First-principles data

UPtGa in P-62m by DFT-r2SCAN → density of electronic states g(E) within roughly 0.4 eV on either side of the Fermi level 0.973 states/eV per atom, DOS spin polarization near EF 54.36 %, largest single-site spin moment (m_max) 2.331 μB
MgPtPd2 in P4/mmm by DFT-PBEsol → density of electronic states g(E) within roughly 0.4 eV on either side of the Fermi level 0.825 states/eV per atom
BaRh2In9 in P6/mmm, Cd substituting for In (10-fold site), 1 in 18 by HISS → density of electronic states g(E) within roughly 0.4 eV on either side of the Fermi level 0.186 states/eV per atom
Pt2Al3 in P-3m1, substitutional zinc impurity at the platinum site (Zn_{Pt}), doped with 3.57% zinc by DFT-PBEsol → density of electronic states g(E) within roughly 0.4 eV on either side of the Fermi level 0.179 states/eV per atom